Computed values

With DFT (LDA), we obtain for the (0 1 0) face of LiSrSb [Pnma, No. 62] (4.7 Å thin film) an electron affinity of 2.77 eV. Calculations on an ultrathin sheet of Bi$_3$SbTe$_6$ with DFT (PBE) yield an electron affinity of 4.48 eV. With AM05, we obtain for the Si$_\text{Al}$ defect in α-alumina [R$\bar{3}$c, No. 167] (sublattice concentration 1/16) a net spin magnetisation per cell of 0.998 Bohr magnetons and a maximum atom-resolved spin moment of 0.348 Bohr magnetons. With hybrid DFT (HSE06), we obtain for the (11-20) surface of In2AlSb2As [P3m1] (4.4 Å film) an ionization potential of 5.40 eV.